Simulation summary

At the AM05 level, ordered Mg0.5Cd0.5Se (space group #8) shows a calculated smallest direct gap of 1.588 eV.
At the PET-MAD-S 1.6 (machine-learned potential) level, LaY5Bi6 (space group #12) (under uniaxial strain of -0.8% in the [100] direction) shows a volume of 32.4 Å³ per atom.
According to rVV10, O (space group #92) (external pressure of 6 GPa) (remark: doubtful) has a mean distance to the nearest neighbour of 1.225 Å, a shortest distance from O to its first shell of neighbours of 1.225 Å, a longest distance from O to its first shell of neighbours of 1.225 Å and a change in volume of -31.47 %.
According to DFT-HSE06, RuGe (space group #12) has a formation energy of -0.20 eV per atom.